Simulation summary

Task: estimate the DFT-HSE06 result for TiN(001)/m-HfO2(010)/TiN(001) stack with 7.5 excess O nm⁻² and an interstitial O (at a distance of 8.1 Å from the surface atomic plane of the electrode at interface 1, within monoclinic HfO2, areal concentration 9.4×10¹³ cm⁻²) (remark: one site in one model).
Answer: charge state at the electrode's Fermi level -2 e, number of Bader electrons that the electrode gains from the defect -0.75, length of the O atom's shortest bond, to Hf 2.050 Å and Bader charge of the O atom -1.34 e

Task: estimate the LAK result for Al on Hf's site in a stack of monoclinic HfO2(010) between Mo(110) electrodes (distance to the outermost electrode plane 5.5 Å, interface 1, in HfO2 (monoclinic), coordination 7 O, sheet density 9.4×10¹³ cm⁻²) (remark: one site in one model).
Answer: charge state at the electrode's Fermi level -1 e, number of Bader electrons that the electrode gains from the defect -0.19 and Bader charge of the Al atom 2.60 e

Task: estimate the DFT-HSE06 result for N replacing O in a stack of amorphous HfO2 and amorphous SiO2 between TiN(001) electrodes, O excess 1.7 nm⁻² (5.0 Å from the electrode's outer plane at interface 1 (with the amorphous HfO2), in the amorphous HfO2, at a site bonded to 4 Hf, 8.6×10¹³ per cm²) (remark: one site in one model).
Answer: charge state at the electrode's Fermi level -1 e, number of Bader electrons that the electrode gains from the defect -0.44, length of the N atom's shortest bond, to Hf 2.180 Å and Bader charge of the N atom -1.81 e